Meep, on r²SCAN with the gap of HSE06 predicts that orthorhombic bismuth orthotantalate has an efficiency of a flat lens's zone at 365 nm of 82 %.

Meep, on r²SCAN with the gap of HSE06 predicts that bismuth orthoniobate (C2/c, #15) has an efficiency of a flat lens's zone at 365 nm of 89 %.

Meep, on r²SCAN with the gap of HSE06 predicts that Sc2Ti3O9 (Cmc21, #36) has an efficiency of a flat lens's zone at 365 nm of 77 %.